DFT results

With ωB97X-D3(BJ), we obtain for the association complex formed by Ni(CH2CHCH2)2 and Ga(CH3)3 in the gas phase before they exchange ligands to yield Ni(CH2CHCH2)(CH3) and Ga(CH2CHCH2)(CH3)2 (multiplicity: singlet) a Ni-C distance (bond that the reaction breaks) of 1.99 Å, a Ni-C Mayer bond order (bond that the reaction breaks) of 1.80, a Ga-C distance (bond that the reaction breaks) of 1.99 Å, a Ga-C Mayer bond order (bond that the reaction breaks) of 1.03, a Ni-C distance (bond that the reaction forms) of 3.05 Å and a Ni-C Mayer bond order (bond that the reaction forms) of 0.04. Calculations on the gas-phase protolysis Ni(CH2CHCH2)2 + CH3C(O)OH → Ni(CH2CHCH2)(CH3C(O)O) + CH3CHCH2 with ωB97X-D3(BJ) yield a Ni-C distance (reacting bond in the first reactant) of 1.97 Å, a Ni-C Mayer bond order (reacting bond in the first reactant) of 1.75, a Hirshfeld charge on the Ni in the first reactant of 0.10 e, a H-O distance (reacting bond in the second reactant) of 0.97 Å and a H-O Mayer bond order (reacting bond in the second reactant) of 0.95. Calculations on the transition state of the gas-phase protolysis NiCp2 + HBr → NiCpBr + CpH (triplet pathway) with ωB97X-D3(BJ) yield a Ni-C distance (breaking bond) of 2.13 Å, a Ni-C Mayer bond order (breaking bond) of 1.27, a H-Br distance (breaking bond) of 1.47 Å, a H-Br Mayer bond order (breaking bond) of 0.83, a Ni-Br distance (forming bond) of 3.02 Å and a Ni-Br Mayer bond order (forming bond) of 0.18. Calculations on the product complex of the gas-phase ligand exchange Ni(CH2CHCH2)Cp + GeH4 → NiHCp + GeH3CH2CHCH2 (multiplicity: singlet) with ωB97X-D3(BJ) yield a Ni-C distance (bond that the reaction breaks) of 1.98 Å, a Ni-C Mayer bond order (bond that the reaction breaks) of 1.30, a Ge-H distance (bond that the reaction breaks) of 3.39 Å, a Ge-H Mayer bond order (bond that the reaction breaks) of 0.00, a Ni-H distance (bond that the reaction forms) of 1.44 Å and a Ni-H Mayer bond order (bond that the reaction forms) of 0.90.